Simulation summary

With r2SCAN meta-GGA, we obtain for polar o-Hf0.5Zr0.5O2 with 3.12% of the cations replaced by Ca and 1.56% of the O sites left vacant as compensation (single-domain (001) epitaxial film at -2% in-plane biaxial strain, single Zr16Hf15CaO63 SQS, 1 ∥ long axis, 3 ∥ polarization defined relative to the fluorite phase) (remark: not checked against measurements) an e31 of -0.64 C m⁻², an e32 of -1.66 C m⁻², an e15 of -0.02 C m⁻² and an e24 of 0.77 C m⁻².
With r2SCAN meta-GGA, we obtain for polar o-ZrO2 with 6.25% of the cations replaced by Si (single-domain (001) epitaxial film at -3% in-plane biaxial strain, single Zr30Si2O64 SQS, 1 ∥ long axis, 3 ∥ polarization defined relative to the fluorite phase) (remark: not checked against measurements) an e31 of -0.71 C m⁻², an e32 of -1.90 C m⁻², an e15 of 0.10 C m⁻² and an e24 of 0.94 C m⁻².
Calculations on polar o-Hf0.5Zr0.5O2 with 12.5% of the cations replaced by Tb and 3.12% of the O sites left vacant as compensation (0 GPa, Hf14Zr14Tb4O62 quasirandom supercell, single configuration, single domain, 1-axis on the long axis, 3-axis on the polarization vector as defined from cubic fluorite) with HSE06 hybrid DFT (remark: not checked against measurements) yield an e31 of -0.33 C m⁻², an e32 of -1.03 C m⁻², an e15 of 0.14 C m⁻² and an e24 of 0.64 C m⁻².
With r2SCAN+rVV10, we obtain for polar o-Hf0.5Zr0.5O2 with 18.8% of the cations replaced by Sc and 4.69% of the O sites left vacant as compensation (0 GPa, Hf13Zr13Sc6O61 quasirandom supercell, single configuration, single domain, 1-axis on the long axis, 3-axis on the polarization vector as defined from cubic fluorite) (remark: not checked against measurements; the polar phase is strongly distorted; a more distorted form of the stress-free polar phase is lower) an e31 of 0.97 C m⁻², an e32 of -0.73 C m⁻², an e15 of 0.34 C m⁻² and an e24 of 0.92 C m⁻².